With r2SCAN+rVV10, we obtain for Mg3TeSe2 in Cmcm a crystallographic density Dx of 4.46 g cm⁻³, an energy relative to the most stable decomposition products of 41 meV/atom and a cohesive energy of the solid of 3.51 eV per atom.
With r2SCAN+rVV10, we obtain for PdRuSbTe3 in P21 a crystallographic density Dx of 8.58 g cm⁻³, an energy relative to the most stable decomposition products of 54 meV/atom, a cohesive energy of the solid of 3.92 eV per atom and a D(EF) of 0.37 per eV per atom.